DFT results

cubic intermetallic Rh7Sn in Fm-3m, In_Sn defect, 1 out of 4
functional: HSE
electronic DOS in a window of about ±0.4 eV centered on the Fermi energy: 0.730 states/eV per atom

WCo in P63/mmc
functional: rev-vdW-DF2
electronic DOS in a window of about ±0.4 eV centered on the Fermi energy: 0.951 states/eV per atom